BiCuSF2 (space group Cmcm, no. 63)
functional: PBEsol
electron effective mass: 0.41 m_e

hafnium platinum sulfide HfPt2S6 (space group R-3, no. 148), free-standing 2D crystal, 3-layer-thick film
functional: vdW-DF3-opt1
electron effective mass: 0.92 m_e

magnesium tin oxide MgSn3O4 (space group I4mm, no. 107), free-standing 2D crystal, thickness 1 layer
functional: r²SCAN
remark: doubtful: differences from other cells or methods may come from unequal k-meshes, smearings or other settings
electron effective mass: 0.43 m_e

Zn3CdAs4O14 (space group P1)
functional: PBEsol
electron effective mass: 0.28 m_e

silver lanthanum gallium oxide Ag3La2GaO6 (space group C2/m, no. 12)
functional: r²SCAN
electron effective mass: 0.63 m_e

Na2HOBr (space group P21/m)
functional: HISS+SOC
electron effective mass: 0.39 m_e

Sb2SSe2 (space group R3m, no. 160)
functional: rVV10
remark: doubtful: the gap is so narrow that the bands may be inverted
electron effective mass: 0.37 m_e

GaB3N3P (space group P3m1, no. 156)
functional: r²SCAN
remark: doubtful
electron effective mass: 0.38 m_e